HSE06@PBE gives monoclinic ordered Na₀.₅Li₀.₅YSe₂ [#12] a theoretical Eg of 2.64 eV.
PET-OMAD-S (machine-learned potential) gives a neutral As-on-Ga antisite (As_Ga) in cubic Ga₄As₃N [#215] (32-atom cell, from the pure elements) a defect formation enthalpy ΔHf of 1.23 eV.
MACE-MPA-0 (machine-learned potential) predicts that Zn substituting for Al in In2GaAlO6 [P-6m2] (1 in 4) has an energy of substitution of 4.47 eV.
DFT (PBEsol) gives rhombohedral CaInAlO₄ [#160] (remark: without LO-TO splitting) a maximum zone-center phonon frequency (no LO-TO splitting) of 705 cm^-1.
DFT (r2SCAN) predicts that a neutral vacant Pb site (Va_Pb) (next to 4 C) in tetragonal Pb₄C₃Ge [#115] (32-atom cell) has an average outward breathing displacement of the defect's nearest neighbours of 0.078 angstrom and a maximum atomic displacement in the host lattice of 0.110 angstrom.
DFT (PBE) gives the (11-20) face of rhombohedral LaCo₂Ge [#166] (8.1 Å film) a theoretical Eg of 0.00 eV.
PET-OMat-S (machine-learned potential) predicts that zinc-blende Si₀.₅Ge₀.₅ has a V/N of 22.0 A^3/atom.
HSE06@PBE gives the (1 0 0) face of monoclinic CaCdF₄ [#12] (18.7 Å film) a theoretical minimum direct band gap of 6.465 eV.
DFT (PBE) predicts that the (0001) face of tistarite (Ti₂O₃) (9.3 Å film) has an average nearest-neighbor distance ⟨dNN⟩ of 1.945 angstrom, a film thickness (nucleus to nucleus) of 7.993 angstrom and a minimum nearest-neighbour distance of 1.832 angstrom.
r2SCAN+rVV10 gives a neutral Mo vacancy (site 2 of 3) in WMo3Te8 [Pmm2] (24-atom cell, from the pure elements) a defect formation enthalpy ΔHf of 3.34 eV.
optB86b-vdW gives C incorporated on the Ge sublattice (C_Ge) (next to 1 Si and 3 Sn) in trigonal ordered Si₀.₅Ge₀.₂₅Sn₀.₂₅ [#156] (1 in 8) an electronic DOS in a window of about ±0.4 eV centered on the Fermi energy of 0.086 states/eV per atom.
optB86b-vdW predicts that Na2TaNbO6 [R3m] (remark: doubtful: it includes the strain energy of another functional's geometry) has a formation energy from the elements of -2.70 eV per atom.